Calculated properties

formula	symmetry	case	method	remark	result
AgFe2S4	No. 227	-	DFT-r2SCAN	not the ground state	ρ_calc 4.833 g/cc; avg. NN distance rNN 2.327 Å; lattice parameter a 9.851 Å; mean Fe-site bond distance (CN = 6) 2.313 Å
In7Pd3	No. 229	-1.2% uniaxial strain parallel to [001]	DFT-r2SCAN	-	ρ_calc 8.701 g/cc; avg. NN distance rNN 2.783 Å; smallest first-neighbour distance of palladium 2.762 Å; distance from palladium to the furthest atom in its first coordination sphere 2.903 Å; average Poisson strain 0.357 %
PtMn7	P-6m2	-	DFT-PBEsol	-	ρ_calc 11.02 g/cc; avg. NN distance rNN 2.432 Å; lattice parameter a 5.030 Å; c-axis length 3.987 Å; mean Mn-site bond distance (CN = 12) 2.488 Å
Co4TaTi3	No. 123	-	DFT-PBEsol	-	ρ_calc 9.084 g/cc; avg. NN distance rNN 2.509 Å; lattice parameter a 2.897 Å; c-axis length 12.20 Å; mean Ta-site bond distance (CN = 8) 2.717 Å